Computed values

TiNb2Si2C5 in P3m1, on the lattice of ZrNb2Si2C5
functional: DFT-HSE06
remark: without LO-TO splitting
highest zone-center phonon: 756 cm⁻¹

MgO in Fm-3m, +0.8% uniaxial strain along [110]
functional: GW (G₀W₀@r²SCAN)
calculated band gap: 7.65 eV
experiment: unstrained MgO (Fm-3m): band gap 7.8 eV (direct)

ordered Sn0.25Si0.25Ge0.5 in #156, +1.5% uniaxial deformation along [1-100]
functional: PET-OMat-S (machine-learned potential)
energy relative to the unstrained cell: 1.541 meV/atom
uniaxial stress, positive in tension: 1.284 GPa

SnAgTi in #194
functional: MACE-MPA-0 (machine-learned potential)
bulk modulus: 89 GPa

YCsSe2 in #166
functional: DFT (LDA)
remark: doubtful: it includes the strain energy of another functional's geometry
formation energy: -1.78 eV per atom

ScBaSe2 in #166
functional: SCAN
volume: 26.8 Å³ per atom

Ga2Al4P3As3 in P3m1
functional: DFT-PBEsol
electron effective mass: 0.29 electron masses

Al2CdSeTe3 in #1
functional: DFT-PBEsol
calculated smallest direct gap: 1.671 eV

FeNb5 in #123, -0.8% (001) biaxial strain
functional: r²SCAN+rVV10
calculated band gap: 0.00 eV

AgYSe2 in #12
functional: WC
remark: doubtful: it includes the strain energy of another functional's geometry
formation energy: -1.20 eV per atom

ordered Ba0.75Sr0.25S0.25Se0.75 in #47
functional: PBEsol+SOC
remark: doubtful: it includes the strain energy of another functional's geometry
energy of mixing from Ba4SSe3 and Sr4SSe3 in the Pmmm structure: 8.574 meV/atom

TiBaF6 in #166, +2.4% uniaxial deformation along [11-20]
functional: DFT-r2SCAN
energy relative to the unstrained cell: 1.971 meV/atom
uniaxial stress, positive in tension: 1.762 GPa